Calculated properties

Q: What does r2SCAN meta-GGA give for RaCl4 (C2/m)?
A: The r2SCAN gap without the coupling is 2.89 eV.